First-principles data

Within HSE06 hybrid DFT, a neutral phosphorus-site vacancy in NaInP (C2/m) (supercell size: 36 atoms) is found to have a calculated width of the largest electronic gap close to EF of 0.442 eV and a calculated highest occupied to lowest unoccupied eigenvalue gap of 0.000 eV. Within r2SCAN meta-GGA, FeRhPdZn(1 1 0) surface (F-43m) (film thickness 6.3 Å) is found to have a net magnetic moment μ of 1.05 μB per atom. Nb2Ni7 (C2/m) was studied in HSE06 hybrid DFT (remark: doubtful: this method may have relaxed the cell to another structure than the given one), where its N(E) within ~0.4 eV of EF equals 0.489 states/eV per atom. OsBiSe(0 1 0) surface (P21/c) (film thickness 6.4 Å) was studied in HSE06 hybrid DFT, where its ionization potential equals 4.83 eV.